Computed values

At the vdW-DF-cx level, NaInZrBr6 [R3] shows a mass density of 4.13 g/cm^3. At the r²SCAN level, MoAlSi [Fdd2] shows a mass density of 5.89 g/cm^3, a formation energy with respect to competing phases of 28 meV atom⁻¹, a cohesive energy of the solid of 5.02 eV per atom and a Fermi-level density of states of 0.54 per eV per atom. At the PBEsol level, Li2LuNi [Cmcm] shows a mass density of 5.28 g/cm^3 and a Fermi-level density of states of 0.57 per eV per atom. According to r²SCAN, ZnBeF4 [I41/a] has a mass density of 4.41 g/cm^3 and a cohesive energy of the solid of 4.44 eV per atom. At the r²SCAN level, NaLi2TaS4 [I-42m] shows a mass density of 3.08 g/cm^3 and a cohesive energy of the solid of 4.35 eV per atom. At the r²SCAN level, MoAl3B8 [Cmmm] shows a mass density of 4.29 g/cm^3, a formation energy with respect to competing phases of 38 meV atom⁻¹ and a Fermi-level density of states of 0.12 per eV per atom. At the r²SCAN+rVV10 level, Sr2YN2 [P-3m1] shows a mass density of 4.37 g/cm^3, a formation energy with respect to competing phases of 61 meV atom⁻¹, a cohesive energy of the solid of 4.75 eV per atom and a Fermi-level density of states of 0.15 per eV per atom. At the PBEsol level, Zr2B2S [R-3m] shows a mass density of 6.09 g/cm^3 and a Fermi-level density of states of 0.28 per eV per atom. According to r²SCAN, ScTiNbO6 [P4_2] has a mass density of 4.55 g/cm^3, a formation energy with respect to competing phases of 33 meV atom⁻¹ and a cohesive energy of the solid of 6.89 eV per atom. According to r²SCAN, LiPbSb [F-43m] has a mass density of 7.21 g/cm^3, a formation energy with respect to competing phases of 85 meV atom⁻¹ and a cohesive energy of the solid of 2.60 eV per atom. According to r²SCAN, α-CaAlF5 has a mass density of 2.94 g/cm^3, a formation energy with respect to competing phases of 5 meV atom⁻¹ and a cohesive energy of the solid of 5.46 eV per atom. According to r²SCAN+rVV10, PtPo2 [P-3m1] has a mass density of 12.28 g/cm^3, a formation energy with respect to competing phases of -55 meV atom⁻¹, a cohesive energy of the solid of 3.96 eV per atom and a Fermi-level density of states of 0.43 per eV per atom. According to r²SCAN, LiScCu2Al4 [I4/mmm] has a mass density of 3.90 g/cm^3, a formation energy with respect to competing phases of 90 meV atom⁻¹, a cohesive energy of the solid of 3.76 eV per atom and a Fermi-level density of states of 0.29 per eV per atom. At the r²SCAN level, Cd4P5I [I-4] shows a mass density of 4.85 g/cm^3, a formation energy with respect to competing phases of 62 meV atom⁻¹ and a cohesive energy of the solid of 2.47 eV per atom. At the r²SCAN+D4 level, AgCuI2 [I-42d] shows a mass density of 5.77 g/cm^3 and a formation energy with respect to competing phases of 20 meV atom⁻¹. At the r²SCAN level, TaIr [Pmma] shows a mass density of 19.43 g/cm^3, a cohesive energy of the solid of 8.15 eV per atom and a Fermi-level density of states of 0.80 per eV per atom.